First-principles data

| Crystal | Symmetry | Functional | Remark | net magnetization [μ_B/atom] |
|---|---|---|---|---|
| B3 Nb2 O12 Ta1 | I4<sub>1</sub>/amd | HSE | - | 0.00 |
| GeNb2Te4 | P21/c | r²SCAN+rVV10 | - | 0.00 |
| Li2Ni3TiO8 | P212121 | r²SCAN+U | the magnetic order is undecided | 0.14 |
| F3 P1 | P2<sub>1</sub>3 | HSE06+D3 | - | 0.00 |
| C3 Ti2 V1 | Immm | r²SCAN | - | 0.00 |
| Al1 As2 Li1 Si1 | R3m | r²SCAN | - | 0.00 |
| Bi2 Ca1 Hg2 Na2 Sr1 | I-42d | r²SCAN+rVV10 | - | 0.00 |
| Al2 As1 Ca1 Ir2 O6 Sb1 Sr3 | Pc | r²SCAN | - | 0.00 |